amorphous In-Ga-Zn-O (In:Ga:Zn = 4:2:3), In atom (bonded to 6 O; 3.86 Å from the defect) at an O vacancy holding one H (charge +1; as H on metal; the missing O was bonded to 1 In, 1 Ga and 1 Zn; nearest metals Ga at 1.9 Å, Zn at 2.3 Å, In at 2.6 Å, Zn at 3.0 Å and In at 3.5 Å); HSE06 on r2SCAN geometries (remark: such values missed their lab check, which had only other elements; a learned potential made the glass; the sign means little, as η is near 1); quadrupole coupling C_Q of ¹¹⁵In: 111 MHz
wet-etch step in which H3PO4 in water breaks the Ti-O bond of the TiO2 cluster model TiF3-OTi(OH)3, 3 additional explicit waters, etchant concentration 1 mol/L, via initial coordination of the entering group to the metal; PBE0-D3(BJ)/SMD//B3LYP-D4 (remark: this method missed its lab check; the metal has fewer neighbors than in many solids, so may react far more easily than its film; the metal may hold too few waters; ωB97M-V's barriers on metals are below measured ones; forms with a further bridge, which can be much lower, were left out); Gibbs energy barrier at 25 °C (largest rise from the reactants or any minimum reached first): 45.1 kJ/mol; log10 of the Eyring rate per bond in s⁻¹ (25 °C, 1 mol/L of etchant): 4.9
Cu2O(100) with 5.6 bridging OH/nm² (model of native copper oxide), reaction O-H* + Ru(cymene)(chd) → O-Ru(cymene)(chd·H)* (Ru(cymene)(chd) = (1,3-cyclohexadiene)(p-cymene)ruthenium), 1.43 nm² surface unit cell, gas-phase pressure of 10 Pa; transition-state theory on HSE06-D3(BJ)//r2SCAN+rVV10 (remark: r2SCAN+rVV10 missed its lab check on sticking probabilities; a lower path may exist; crowded by its periodic images; the product can fall back, so it assumes a further step that takes 1 s); log10 of the net rate per site in s⁻¹, ignoring competing reactions (150 °C): -15.0; log10 of the net rate per site in s⁻¹, ignoring competing reactions (250 °C): -13.8; log10 of the net rate per site in s⁻¹, ignoring competing reactions (350 °C): -14.2; log10 of the net rate per site in s⁻¹, ignoring competing reactions (450 °C): -14.5
amorphous In-Ga-Zn-O (In:Ga:Zn = 2:2:1), O atom (neighbours Ga at 1.78 Å (which has 4 O), Zn at 2.00 Å (5 O), In at 2.08 Å (6 O); 3.02 Å from the defect) at interstitial H (charge -1; as H on metal; nearest metals Ga at 1.6 Å, Ga at 2.4 Å, Zn at 2.5 Å, Zn at 3.0 Å and In at 3.5 Å); LAK ΔSCF on r2SCAN geometries (remark: not checked against measurements; a learned potential made the glass; usually not the lowest form at this charge; includes a lasting rearrangement of the glass; without the cell's charged background, about 0.2 eV higher per unit of positive charge); core-level O 1s binding-energy shift (relative to its element's mean in the defect-free film): -0.58 eV
(111) surface of silicon with every outermost atom terminated by a single hydrogen atom, etch step (*Si)3Si• + ClF3(g) → (*Si)3SiF + ClF2(g) (the dangling bond taking F from ClF3), periodic slab with a lateral area of 1.15 nm²; rev-vdW-DF2//r2SCAN+rVV10 (remark: not checked against measurements; other bonds change too); reaction energy (from the separated reactants to the separated products): -3.61 eV; reaction energy (from the separated reactants to the adsorbed products, before desorption): -3.06 eV
amorphous In-Ga-Zn-O (In:Ga:Zn = 2:1:1), Zn atom (bonded to 5 O; 2.59 Å from the defect) at interstitial H (charge -1; as a hydroxyl; nearest metals Ga at 2.4 Å, Zn at 2.6 Å, Ga at 2.6 Å, Ga at 2.6 Å and In at 2.9 Å); LAK on r2SCAN geometries (remark: such values missed their lab check; a learned potential made the glass; the structure isn't a minimum in HSE06; metals trap two of the electrons, and in HSE06 such forms are almost never as stable as charge +1; includes a lasting rearrangement of the glass); quadrupole coupling C_Q of ⁶⁷Zn: -25.9 MHz
polar tetragonal (P4mm) PbTiO3(001) slab between the (001) faces of two short-circuited platinum electrodes, 17 cation planes thick, ending in PbO, fcc Pt strained to fit the film, single domain, with Ba in place of all the outermost cations at its top interface; PBEsol on r2SCAN+rVV10 geometries (remark: not checked against measurements; an interface reacted); energy difference between the polarities (polarized up minus down): 0.05 J/m²
solid Ti(C5H4Me)2Cl2, molecular crystal, space group Pnma, 4 formula units per primitive cell, hypothetical packing copied from the Hf analogue; rev-vdW-DF2; mean Ti-Cl bond length: 2.370 Å; mean Ti-C bond length: 2.396 Å; shortest intermolecular C-H contact: 2.67 Å; shortest intermolecular Cl-H contact: 2.77 Å; shortest intermolecular Cl-C contact: 3.54 Å; shortest intermolecular Ti-Cl contact: 4.20 Å
SiO2 film on the Si(111) substrate, model's only Si atom bonded to three O and one H in the amorphous SiO2 in a stack; PBEsol on HSE06 geometries (remark: atoms' shifts narrowly missed their lab check; one small model of the interface; the frozen core made Si's shifts 12% too large in test molecules; includes this model's interface dipole); initial-state Si 2p binding-energy shift (relative to the mean line inside the Si): 0.70 eV
reaction SiH3SiHSiH3* → SiH3SiH* + SiH3* on Si/Ti-terminated C54-TiSi2(131) (axes a < b < c); harmonic transition-state theory on RPBE//rev-vdW-DF2 (remark: an adsorbate has partly split; the saddle has no imaginary mode on a rigid slab; the barrier may be too low, as DFT didn't follow the whole path); log10 of the backward rate constant in s⁻¹ (300 °C, per site at unit coverages): 4.6
amorphous Al2O3 with 7.2 OH/nm², reaction O-H* + MoO2Cl2 → O-MoO2Cl* + HCl at a full inhibitor layer of 1,2,4-triazole (bound by triazole + OH* → C2H2N3* + H2O; 2.7 per nm²), 1.11 nm² surface unit cell, gas-phase pressure of 10 Pa; transition-state theory on HSE06-D3(BJ)//r2SCAN+rVV10 (remark: not checked against measurements; from a constrained structure, not a true saddle; one patch of a glass that a learned potential made; the slab has a lower form; with estimated vibrations); Arrhenius activation energy of the reaction from the adsorbed state (400 °C): 1.04 eV; log10 of the rate constant of the reaction from the adsorbed state in s⁻¹ (400 °C): 5.4; log10 of the reverse rate constant in s⁻¹ (400 °C): 10.7; log10 of the reaction probability per collision (400 °C): -2.5
bcc Ba, geometry optimized at the r²SCAN level; PBEsol + Boltzmann transport with a constant mean free path (remark: the same calculation in r2SCAN missed its lab check; the structure isn't fully relaxed); apparent carrier density from the size of the mean Hall coefficient at 295 K: 0.684 ×10²² cm⁻³; Hall mobility at 295 K per nm of mean free path: 3.35 cm²/(V s)
V2GaC MAX phase, geometry optimized at the r²SCAN level; hybrid DFT (HSE06); ballistic conductance per area (across the (0001) plane): 0.415 ×10¹⁵ S/m²; ballistic conductance per area (across the (10-10) plane): 0.690 ×10¹⁵ S/m²; ballistic conductance per area (across the (11-20) plane): 0.691 ×10¹⁵ S/m²; ballistic conductance per area (across the (10-11) plane): 0.687 ×10¹⁵ S/m²
SiHMe3 adsorbed on bare RuAl(110), coverage 1.00 per nm², reacted: split into SiC2H6 (on Ru), H (on Ru) and CH3 (on Ru), 1 Si-H and 1 Si-C bonds opened; r2SCAN+rVV10 (remark: this method missed its lab check; other products may be lower); reactive adsorption energy from the gas (negative if exothermic): -2.50 eV
TiN(100) (clean surface), reaction Mo(cht)(CO)3 → C10H7MoO3* + H* (by C-H scission, on the surface's metal atoms; Mo(cht)(CO)3 = tricarbonyl(cycloheptatriene)molybdenum) at a full inhibitor layer of butanethiol (bound by BuSH → C4H9S* + ½ H2; 5.6 per nm²), lateral cell area: 1.78 nm²; rev-vdW-DF2//r2SCAN+rVV10 (remark: not checked against measurements; from a constrained structure, not a true saddle; other bonds change too; the inhibitors move aside, over an unknown barrier; the reference layer relaxed to a lower form); transition-state energy (relative to the separated reactants): 6.87 eV; shift of the transition-state energy by the inhibitor (inhibited less uninhibited surface, each at its best site): 7.03 eV
fcc Rh, substitutional palladium atom (PdRh); DFT (r2SCAN) (remark: the same calculation in PBEsol missed its lab check); isotropic principal value of the elastic dipole (positive if it expands the crystal): 2.0 eV